First-principles data

HgBeZn2S2Se2 (P2) / r2SCAN+D3(BJ) (remark: doubtful: it includes the strain energy of another functional's geometry) / HgZn3S2Se2–HgBe3S2Se2 mixing energy (Cmm2 endmembers as reference): -1.032 meV atom⁻¹